DFT results

| Compound | Case | Method | Remark | Smallest-magnitude principal component of the indium-115 hyperfine interaction [MHz] | A(¹¹⁵In) principal value (second largest in magnitude) [MHz] | Principal ¹¹⁵In hyperfine coupling constant of largest magnitude [MHz] |
|---|---|---|---|---|---|---|
| bixbyite indium sesquioxide | fluorine interstitial defect adjacent to a fluorine interstitial defect, charge -1, spin 1/2, about C1 symmetry, nucleus: In with 6 O at 2.07 to 2.21 Å, 2.13 Å from the atom with the most spin | HSE06 | the isotropic part lacks core polarization | -90.7 | -93.4 | -98.3 |